First-principles data

compound & case & method & remark & initial-state zinc 1s core-electron binding energy minus its mean value in the film without defects [eV] & Zn 1s binding energy shift without final-state effects, relative to the same atom in the absence of the defect [eV] \\
\hline
a-InGaZnO$_{4}$ obtained at a quenching rate of 3 K ps⁻¹ & Zn atom (neighbours O at 2.02, 2.04, 2.10 and 2.11 Å; H at 1.76 Å; nearest metal Zn at 2.77 Å; 1.76 Å from the defect) at interstitial H (charge -1; as H on metal; nearest metals Zn at 1.8 Å, In at 2.0 Å, Zn at 2.1 Å, Ga at 3.1 Å and Ga at 3.4 Å) & r2SCAN & not checked against measurements; a learned potential made the glass; usually not the lowest form at this charge; includes a lasting rearrangement of the glass; without the cell's charged background, about 0.2 eV higher per unit of positive charge; with the core hole its sign may differ & 0.24 & -0.14 \\